Simulation summary

1. InGaZnO$_{4}$ (amorphous), O atom (neighbours Ga at 1.79 Å (which has 3 O), In at 2.08 Å (5 O), In at 2.21 Å (6 O); 2.58 Å from the defect) at an O vacancy (charge +1; the missing O was bonded to 1 In, 1 Ga and 1 Zn; nearest metals Ga at 1.8 Å, In at 2.1 Å, Zn at 2.7 Å, Zn at 3.0 Å and Ga at 3.4 Å): r2SCAN (remark: not checked against measurements; a learned potential made the glass; this form is never the stable one in HSE06) isotropic hyperfine interaction constant of the ¹⁷O nucleus -64.0 MHz, principal value of A(¹⁷O) with the smallest magnitude -48.0 MHz, ¹⁷O HFC tensor principal value of intermediate magnitude -48.0 MHz, ¹⁷O hyperfine principal value (largest in magnitude) -95.0 MHz
2. Ga$_{2}$O$_{3}$ (amorphous), O atom (neighbours Ga at 1.86 Å (which has 4 O), Ga at 1.93 Å (5 O), Ga at 2.02 Å (5 O); 2.68 Å from the defect) at an O vacancy holding one H (charge 0; as H on metal; the missing O was bonded to 3 Ga; nearest metals Ga at 1.4 Å, Ga at 1.8 Å, Ga at 2.6 Å, Ga at 3.4 Å and Ga at 3.5 Å): HSE06 on r2SCAN geometries (remark: not checked against measurements; a learned potential made the glass; this form is never the stable one in HSE06) isotropic hyperfine interaction constant of the ¹⁷O nucleus -85.0 MHz, principal value of A(¹⁷O) with the smallest magnitude -61.0 MHz, ¹⁷O HFC tensor principal value of intermediate magnitude -62.0 MHz, ¹⁷O hyperfine principal value (largest in magnitude) -131 MHz
3. amorphous GaZnO_x (Ga/Zn = 5/1), O atom (neighbours Ga at 1.82 Å (which has 3 O), Ga at 1.86 Å (4 O), Ga at 2.35 Å (5 O); 2.84 Å from the defect) at an O vacancy holding one H (charge 0; as H on metal; the missing O was bonded to 3 Ga and 1 Zn; nearest metals Ga at 1.6 Å, Ga at 1.9 Å, Ga at 2.3 Å, Zn at 2.7 Å and Ga at 3.4 Å): r2SCAN (remark: not checked against measurements; a learned potential made the glass; this form is never the stable one in HSE06) isotropic hyperfine interaction constant of the ¹⁷O nucleus -67.0 MHz, principal value of A(¹⁷O) with the smallest magnitude -46.0 MHz, ¹⁷O HFC tensor principal value of intermediate magnitude -47.0 MHz, ¹⁷O hyperfine principal value (largest in magnitude) -110 MHz
4. a-InGaZnO (In:Ga:Zn = 1:3:6), O atom (neighbours Zn at 1.87 Å (which has 4 O), Zn at 1.90 Å (3 O), Zn at 1.91 Å (4 O); 2.73 Å from the defect) at an O vacancy (charge +1; the missing O was bonded to 4 Zn; nearest metals Zn at 1.9 Å, Zn at 2.0 Å, Zn at 2.8 Å, Zn at 2.9 Å and Zn at 3.2 Å): LAK on r2SCAN geometries (remark: not checked against measurements; a learned potential made the glass; this form is never the stable one in HSE06) isotropic hyperfine interaction constant of the ¹⁷O nucleus -55.3 MHz, principal value of A(¹⁷O) with the smallest magnitude -42.5 MHz, ¹⁷O HFC tensor principal value of intermediate magnitude -42.7 MHz, ¹⁷O hyperfine principal value (largest in magnitude) -80.7 MHz